DFT results

According to r2SCAN+U, HfIn7Cu16O32 (C2) has a calculated band gap of 0.0 eV. At the r²SCAN level, Sc5AsSe4 (I4/m) shows a calculated band gap of 0.0 eV.